Simulation summary

The reaction [C5H4N]* + Mo(PhEt)2 → [C5H4N]Mo(PhEt)* + PhEt (Mo(PhEt)2 = bis(ethylbenzene)molybdenum) at a full inhibitor layer of pyridine (bound by pyridine → C5H4N* + ½ H2; 4.7 per nm²), less one molecule per cell, on bare tungsten(110) (lateral cell area 1.48 nm², under 10 Pa of gas) was studied in transition-state theory on rev-vdW-DF2//r²SCAN+rVV10 (remark: not checked against measurements; a spectator ligand has slipped on or left its metal; a structure isn't fully relaxed; from a constrained structure, not a true saddle; the top may be a constrained point on the way into the layer; with estimated vibrations), where its log10(r_net / s⁻¹) per site at 150 °C, competing reactions neglected equals -22.2, its log10(r_net / s⁻¹) per site at 250 °C, competing reactions neglected equals -18.6 and its log10(r_net / s⁻¹) per site at 350 °C, competing reactions neglected equals -16.0.
The reaction CF3COOH → O2CCF3* + H* (opening one of the surface's Si-O bonds) on methylated amorphous SiO₂ with 2.8 Si-CH₃/nm² and 1.4 OH/nm² (model of SiOCH) (lateral cell area 1.45 nm², under 10 Pa of gas) was studied in transition-state theory on HSE06-D3(BJ)//r²SCAN+rVV10 (remark: r2SCAN+rVV10 missed its lab check on sticking probabilities; one patch of a glass that a learned potential made; the product can fall back, so it assumes a further step that takes 1 s; the slab may have a lower form; with estimated vibrations), where its log10(r_net / s⁻¹) per site at 150 °C, competing reactions neglected equals -16.7, its log10(r_net / s⁻¹) per site at 250 °C, competing reactions neglected equals -16.3, its log10(r_net / s⁻¹) per site at 350 °C, competing reactions neglected equals -16.0 and its log10(r_net / s⁻¹) per site at 450 °C, competing reactions neglected equals -15.7.
Within transition-state theory on rev-vdW-DF2//r²SCAN+rVV10, the reaction Hf(NMe2)4 → C8H23HfN4* + H* (by C-H scission; Hf(NMe2)4 = tetrakis(dimethylamido)hafnium) on clean CoSi₂(111) terminated by a Si-Co-Si trilayer (lateral cell area 1.10 nm², under 10 Pa of gas) (remark: this method missed its lab check on sticking probabilities; assumes that the H is carried off; with estimated vibrations) is found to have a log10(r_net / s⁻¹) per site at 150 °C, competing reactions neglected of -0.6, a log10(r_net / s⁻¹) per site at 250 °C, competing reactions neglected of 2.0, a log10(r_net / s⁻¹) per site at 350 °C, competing reactions neglected of 3.6 and a log10(r_net / s⁻¹) per site at 450 °C, competing reactions neglected of 3.9.
Within transition-state theory on optB88-vdW//r²SCAN+rVV10, the reaction IMe → C5H7N2* + H* (by C-H scission; IMe = 1,3-dimethylimidazol-2-ylidene) on bare ruthenium(0001) (lateral cell area 1.01 nm², under 10 Pa of gas) (remark: r2SCAN+rVV10 missed its lab check on sticking probabilities; assumes that the H is carried off) is found to have a log10(r_net / s⁻¹) per site at 150 °C, competing reactions neglected of 4.4, a log10(r_net / s⁻¹) per site at 250 °C, competing reactions neglected of 4.4, a log10(r_net / s⁻¹) per site at 350 °C, competing reactions neglected of 4.3 and a log10(r_net / s⁻¹) per site at 450 °C, competing reactions neglected of 4.3.
The reaction RuO4 → RuO3* + O* on bare tetragonal W2N(001), of the β-Mo2N type (lateral cell area 1.46 nm², under 10 Pa of gas) was studied in transition-state theory on r²SCAN+rVV10 (remark: this method missed its lab check on sticking probabilities; a higher saddle may lie on the way; a structure isn't fully relaxed; other bonds change too; the product can fall back, so it assumes a further step that takes 1 s; the product is barely a minimum; the saddle may be that of another motion; the slab has a lower form), where its log10(r_net / s⁻¹) per site at 150 °C, competing reactions neglected equals -11.1, its log10(r_net / s⁻¹) per site at 250 °C, competing reactions neglected equals -8.8, its log10(r_net / s⁻¹) per site at 350 °C, competing reactions neglected equals -7.2 and its log10(r_net / s⁻¹) per site at 450 °C, competing reactions neglected equals -6.1.
The reaction NH2* + phenol → OPh* + NH3 on amorphous Si₃N₄ with 4.3 NH₂ and 4.3 NH per 100 Å² of surface (lateral cell area 1.16 nm², under 10 Pa of gas) was studied in transition-state theory on HSE06-D3(BJ)//r²SCAN+rVV10 (remark: r2SCAN+rVV10 missed its lab check on sticking probabilities; its edge-sharing tetrahedra may be unusually reactive; one patch of a glass that a learned potential made; the slab has a lower form; with estimated vibrations), where its log10(r_net / s⁻¹) per site at 150 °C, competing reactions neglected equals -3.0, its log10(r_net / s⁻¹) per site at 250 °C, competing reactions neglected equals -2.6, its log10(r_net / s⁻¹) per site at 350 °C, competing reactions neglected equals -2.4 and its log10(r_net / s⁻¹) per site at 450 °C, competing reactions neglected equals -2.2.
The reaction [C2H3O2]* + MoCl5 → Cl* + [C2H3O2]MoCl4* at a full inhibitor layer of acetic acid (bound by AcOH + OH* → C2H3O2* + H2O; 3.9 per nm²), less one molecule per cell, on amorphous Ta2O5 with 4.7 OH per nm² (1.27 nm² cell, gas at 10 Pa) was studied in transition-state theory on HSE06-D3(BJ)//r²SCAN+rVV10 (remark: not checked against measurements; a higher saddle may lie on the way; an unconfirmed saddle; in the adsorbed product the ligand only bridges to the surface; one patch of a glass that a learned potential made; other bonds change too; the product can fall back, so it assumes a further step that takes 1 s; the slab has a lower form; with estimated vibrations), where its log10(r_net / s⁻¹) per site at 250 °C, competing reactions neglected equals -3.0, its log10(r_net / s⁻¹) per site at 400 °C, competing reactions neglected equals -2.4 and its log10(r_net / s⁻¹) per site at 550 °C, competing reactions neglected equals -3.8.
Within transition-state theory on HSE06-D3(BJ)//r²SCAN+rVV10, the reaction Mo(NtBu)2(NMe2)2 → Mo(NtBu)2(NMe2)* + NMe2* (Mo(NtBu)2(NMe2)2 = bis(tert-butylimido)bis(dimethylamido)molybdenum) on a-TiO₂ (4.1 OH/nm²) (lateral cell area 1.46 nm², under 10 Pa of gas) (remark: r2SCAN+rVV10 missed its lab check on sticking probabilities; a higher saddle may lie on the way; a lower path may exist; one patch of a glass that a learned potential made; the product can fall back, so it assumes a further step that takes 1 s; the saddle covers only part of the step; the saddle may be that of another motion; with estimated vibrations) is found to have a log10(r_net / s⁻¹) per site at 150 °C, competing reactions neglected of -0.6, a log10(r_net / s⁻¹) per site at 250 °C, competing reactions neglected of -4.1, a log10(r_net / s⁻¹) per site at 350 °C, competing reactions neglected of -6.6 and a log10(r_net / s⁻¹) per site at 450 °C, competing reactions neglected of -8.3.
Within transition-state theory on optB88-vdW//r²SCAN+rVV10, the reaction BuNH2 → C4H10N* + H* (by N-H scission; BuNH2 = butylamine) on bare Mo(110) (1.12 nm² cell, gas at 10 Pa) (remark: r2SCAN+rVV10 missed its lab check on sticking probabilities; assumes that the H is carried off; with estimated vibrations) is found to have a log10(r_net / s⁻¹) per site at 150 °C, competing reactions neglected of 4.3, a log10(r_net / s⁻¹) per site at 250 °C, competing reactions neglected of 4.4, a log10(r_net / s⁻¹) per site at 350 °C, competing reactions neglected of 4.4 and a log10(r_net / s⁻¹) per site at 450 °C, competing reactions neglected of 4.3.
Within transition-state theory on rev-vdW-DF2//r²SCAN+rVV10, the reaction O-H* + HfCl4 → O-HfCl3* + HCl at a full inhibitor layer of butylphosphonic acid (bound by BuPO3H2 + OH* → PC4H10O3* + H2O; 3.4 per nm²), less one molecule per cell, on amorphous MoO3 with 4.1 OH per nm² (a model of molybdenum's native oxide) (1.46 nm² cell, gas at 10 Pa) (remark: not checked against measurements; a structure isn't fully relaxed; from a constrained structure, not a true saddle; one patch of a glass that a learned potential made; the reference layer relaxed to a lower form; with estimated vibrations) is found to have a log10(r_net / s⁻¹) per site at 150 °C, competing reactions neglected of 4.2, a log10(r_net / s⁻¹) per site at 250 °C, competing reactions neglected of 4.0 and a log10(r_net / s⁻¹) per site at 350 °C, competing reactions neglected of 3.7.
Within transition-state theory on rev-vdW-DF2//r²SCAN+rVV10, the reaction Ru(dmbd)(CO)3 → Ru(CO)3* + dmbd* (Ru(dmbd)(CO)3 = tricarbonyl(2,3-dimethylbutadiene)ruthenium) at a full inhibitor layer of butylphosphonic acid (bound by BuPO3H2 → PC4H10O3* + ½ H2; 5.4 per nm²), less one molecule per cell, on bare Cu(111) (1.48 nm² cell, gas at 10 Pa) (remark: not checked against measurements; a surface atom is drawn up, over an unknown barrier; from a constrained structure, not a true saddle; the final products' energy is unknown; the inhibitors move aside, over an unknown barrier; the reference layer relaxed to a lower form; with estimated vibrations) is found to have a log10(r_net / s⁻¹) per site at 150 °C, competing reactions neglected of -43.8, a log10(r_net / s⁻¹) per site at 250 °C, competing reactions neglected of -36.1 and a log10(r_net / s⁻¹) per site at 350 °C, competing reactions neglected of -30.9.
The reaction OH* + BuSH → SBu* + H2O (BuSH = butanethiol) on a-Si₂N₂O with NH₂, OH and NH surface densities of 1.7, 3.4 and 3.4 nm⁻² (lateral cell area 1.18 nm², under 10 Pa of gas) was studied in transition-state theory on rev-vdW-DF2//r²SCAN+rVV10 (remark: this method missed its lab check on sticking probabilities; its edge-sharing tetrahedra may be unusually reactive; one patch of a glass that a learned potential made; the slab has a lower form; with estimated vibrations), where its log10(r_net / s⁻¹) per site at 150 °C, competing reactions neglected equals -12.7, its log10(r_net / s⁻¹) per site at 250 °C, competing reactions neglected equals -10.5, its log10(r_net / s⁻¹) per site at 350 °C, competing reactions neglected equals -9.1 and its log10(r_net / s⁻¹) per site at 450 °C, competing reactions neglected equals -8.0.
Within transition-state theory on r²SCAN+rVV10, the reaction O-H* + HfCp(OMe)3 → O-Hf(OMe)3* + CpH (HfCp(OMe)3 = (cyclopentadienyl)trimethoxohafnium) at a full inhibitor layer of bis(dimethylamino)dimethylsilane (bound by SiMe2(NMe2)2 + H* → SiC4H12N* + C2H7N; 1.7 per nm²), less one molecule per cell, on a-HfO₂ (6.7 OH/nm²) (lateral cell area 1.19 nm², under 10 Pa of gas) (remark: not checked against measurements; a higher saddle may lie on the way; one patch of a glass that a learned potential made; with estimated vibrations) is found to have a log10(r_net / s⁻¹) per site at 150 °C, competing reactions neglected of -2.8, a log10(r_net / s⁻¹) per site at 250 °C, competing reactions neglected of -0.6 and a log10(r_net / s⁻¹) per site at 350 °C, competing reactions neglected of -1.6.
Within transition-state theory on rev-vdW-DF2//r²SCAN+rVV10, the reaction O-H* + HfCl4 → O-HfCl3* + HCl at a full inhibitor layer of acetic acid (bound by AcOH + OH* → C2H3O2* + H2O; 5.6 per nm²), less one molecule per cell, on Cu₂O(100) surface bearing 5.6 bridging OH groups per nm², representing the native oxide of copper (lateral cell area 1.43 nm², under 10 Pa of gas) (remark: not checked against measurements; an unconfirmed saddle; with estimated vibrations) is found to have a log10(r_net / s⁻¹) per site at 150 °C, competing reactions neglected of -2.3, a log10(r_net / s⁻¹) per site at 250 °C, competing reactions neglected of 0.3 and a log10(r_net / s⁻¹) per site at 350 °C, competing reactions neglected of 0.4.
Within transition-state theory on optB88-vdW//r²SCAN+rVV10, the reaction [C6H6N]* + Mo(MeCp)(CO)2(NO) → [C6H6N]Mo(MeCp)(CO)(NO)* + CO (Mo(MeCp)(CO)2(NO) = dicarbonyl(methylcyclopentadienyl)(nitrosyl)molybdenum) at a full inhibitor layer of aniline (bound by aniline + OH* → C6H6N* + H2O; 4.5 per nm²) on amorphous Al2O3 with 7.2 OH per nm² (1.11 nm² cell, gas at 10 Pa) (remark: not checked against measurements; from a constrained structure, not a true saddle; one patch of a glass that a learned potential made; the final products' energy is unknown; the slab has a lower form; with estimated vibrations) is found to have a log10(r_net / s⁻¹) per site at 150 °C, competing reactions neglected of -51.8, a log10(r_net / s⁻¹) per site at 250 °C, competing reactions neglected of -42.4 and a log10(r_net / s⁻¹) per site at 350 °C, competing reactions neglected of -36.0.
The reaction [C6H5N]H* + Ru(EtCp)2 → [C6H5N]Ru(EtCp)* + EtCpH (Ru(EtCp)2 = bis(ethylcyclopentadienyl)ruthenium) at a full inhibitor layer of aniline (bound by aniline + OH* → C6H6N* + H2O; 3.6 per nm²) on Co native oxide surface model: wurtzite CoO(0001), 5.7 OH/nm², all bridging (lateral cell area 1.40 nm², under 10 Pa of gas) was studied in transition-state theory on HSE06-D3(BJ)//r²SCAN+rVV10 (remark: not checked against measurements; from a constrained structure, not a true saddle; the final products' energy is unknown; with estimated vibrations), where its log10(r_net / s⁻¹) per site at 150 °C, competing reactions neglected equals -63.8, its log10(r_net / s⁻¹) per site at 250 °C, competing reactions neglected equals -51.8 and its log10(r_net / s⁻¹) per site at 350 °C, competing reactions neglected equals -43.6.
Within transition-state theory on rev-vdW-DF2//r²SCAN+rVV10, the reaction N-H* + RuO4 → N-RuO3(OH)* on AlN(0001) with θ(NH₂) = 0.75 and θ(NH₃) = 0.25 per top-layer Al atom (lateral cell area 1.00 nm², under 10 Pa of gas) (remark: this method missed its lab check on sticking probabilities; the polar slab has an unscreened field; the product can fall back, so it assumes a further step that takes 1 s) is found to have a log10(r_net / s⁻¹) per site at 150 °C, competing reactions neglected of -25.9, a log10(r_net / s⁻¹) per site at 250 °C, competing reactions neglected of -23.4, a log10(r_net / s⁻¹) per site at 350 °C, competing reactions neglected of -21.8 and a log10(r_net / s⁻¹) per site at 450 °C, competing reactions neglected of -20.5.
Within transition-state theory on optB88-vdW//r²SCAN+rVV10, the reaction Ru(dmbd)(CO)3 → Ru(dmbd)(CO)2* + CO (Ru(dmbd)(CO)3 = tricarbonyl(2,3-dimethylbutadiene)ruthenium) on hydroxylated (1̄11) surface of monoclinic ZrO₂, with 4.5 bridging OH groups per nm² (lateral cell area 1.33 nm², under 10 Pa of gas) (remark: r2SCAN+rVV10 missed its lab check on sticking probabilities) is found to have a log10(r_net / s⁻¹) per site at 150 °C, competing reactions neglected of -7.4, a log10(r_net / s⁻¹) per site at 250 °C, competing reactions neglected of -6.4, a log10(r_net / s⁻¹) per site at 350 °C, competing reactions neglected of -5.6 and a log10(r_net / s⁻¹) per site at 450 °C, competing reactions neglected of -5.1.
Within transition-state theory on rev-vdW-DF2//r²SCAN+rVV10, the reaction OH* + EtOH → OEt* + H2O (EtOH = ethanol) on OH-terminated a-WO₃ (4.1 OH/nm²) as a model for tungsten native oxide (lateral cell area 1.46 nm², under 10 Pa of gas) (remark: this method missed its lab check on sticking probabilities; one patch of a glass that a learned potential made) is found to have a log10(r_net / s⁻¹) per site at 150 °C, competing reactions neglected of -6.4, a log10(r_net / s⁻¹) per site at 250 °C, competing reactions neglected of -5.3, a log10(r_net / s⁻¹) per site at 350 °C, competing reactions neglected of -4.5 and a log10(r_net / s⁻¹) per site at 450 °C, competing reactions neglected of -3.9.
The reaction Ru(EtCp)2 → Ru(EtCp)* + EtCp* (Ru(EtCp)2 = bis(ethylcyclopentadienyl)ruthenium) on a-InGaZnO₄ (6.9 OH/nm²) (lateral cell area 1.16 nm², under 10 Pa of gas) was studied in transition-state theory on HSE06-D3(BJ)//r²SCAN+rVV10 (remark: r2SCAN+rVV10 missed its lab check on sticking probabilities; crowded by its periodic images; one patch of a glass that a learned potential made; the product can fall back, so it assumes a further step that takes 1 s; the saddle covers only part of the step; the slab has a lower form; with estimated vibrations), where its log10(r_net / s⁻¹) per site at 150 °C, competing reactions neglected equals -24.0, its log10(r_net / s⁻¹) per site at 250 °C, competing reactions neglected equals -21.1, its log10(r_net / s⁻¹) per site at 350 °C, competing reactions neglected equals -20.1 and its log10(r_net / s⁻¹) per site at 450 °C, competing reactions neglected equals -19.3.
Within transition-state theory on r²SCAN+rVV10, the reaction [C5H4N]* + Ru(dmbd)(CO)3 → [C5H4N]Ru(dmbd)(CO)2* + CO (Ru(dmbd)(CO)3 = tricarbonyl(2,3-dimethylbutadiene)ruthenium) at a full inhibitor layer of pyridine (bound by pyridine → C5H4N* + ½ H2; 4.5 per nm²) on clean TiN(100) (lateral cell area 1.78 nm², under 10 Pa of gas) (remark: not checked against measurements; a structure isn't fully relaxed; from a constrained structure, not a true saddle; its electronic state is in doubt; the final products' energy is unknown; with estimated vibrations) is found to have a log10(r_net / s⁻¹) per site at 150 °C, competing reactions neglected of -70.4, a log10(r_net / s⁻¹) per site at 250 °C, competing reactions neglected of -57.6 and a log10(r_net / s⁻¹) per site at 350 °C, competing reactions neglected of -48.9.
The reaction Si-H* + Si2H6 → Si-SiH3* + SiH4 on Si(100)-(2×1), with one H on each dimer atom (1.18 nm² cell, gas at 10 Pa) was studied in transition-state theory on HSE06-D3(BJ)//r²SCAN+rVV10 (remark: r2SCAN+rVV10 missed its lab check on sticking probabilities), where its log10(r_net / s⁻¹) per site at 150 °C, competing reactions neglected equals -19.5, its log10(r_net / s⁻¹) per site at 250 °C, competing reactions neglected equals -15.6, its log10(r_net / s⁻¹) per site at 350 °C, competing reactions neglected equals -12.9 and its log10(r_net / s⁻¹) per site at 450 °C, competing reactions neglected equals -10.9.